Simulation summary

Task: estimate the PBEsol result for N_O (site 5 of 6) in magnesium zinc oxide MgZnO₂ (P3m1) (on 1 of 18 sublattice sites).
Answer: net magnetic moment of the simulation cell (spin only) 0.963 μB and largest on-site spin moment 0.496 μB

As measured, AlN (P63mc) has a longitudinal speed of sound of 10400 m/s (single crystal, thickness extensional mode). As measured, AlN (wurtzite, P63mc) has a transverse speed of sound of 6333 m/s, or 6.333 km/s and a Debye temperature of 1150 K.
Q: What does PET-MAD-S 1.6 (machine-learned potential) give for the aluminum nitride AlN (Fm-3m)?
A: The aggregate compressional wave velocity V_P is 10.99 km s⁻¹, the transverse elastic wave velocity in the polycrystal is 6.992 km s⁻¹ and the Debye temperature derived from elastic moduli is 1133 K.

Task: estimate the PBE result for the (010) facet of magnesium cadmium mercury telluride Mg₂CdHgTe₄ (Cm) (film thickness 4.7 Å).
Answer: electron affinity 3.5 eV

Task: estimate the PBE+D3(BJ) result for Te_S in In₂SeS (R3m) (on 1 of 7 sublattice sites).
Answer: a-axis lattice constant 3.983 Å, cell parameter along the c axis 24.96 Å, average distance from the impurity site to the 3 nearest atoms 2.825 Å and volume change per atom 2.826 %

Q: What does LDA give for SnAlInGeO₆ (R3) (remark: doubtful: it includes the strain energy of another functional's geometry)?
A: The mixing enthalpy with respect to R3 SnIn₂GeO₆ and R3 SnAl₂GeO₆ is -20.77 meV atom⁻¹.

Task: estimate the PBE result for Ge_P (site 3 of 3) in In₃Al₄P₃As₄ (R3m) (on 1 of 12 sublattice sites) (remark: doubtful: it includes the strain energy of another functional's geometry).
Answer: substitutional energy 1.6 eV

Q: What does PBE give for the magnesium cadmium zinc telluride MgCdZn₂Te₄ (Cm)?
A: The conduction-band effective mass is 0.09 m₀.

Task: estimate the SevenNet-l3i5 (machine-learned potential) result for the magnesium zinc oxide MgZn₂O₃ (Cm).
Answer: V/N 12 Å³/atom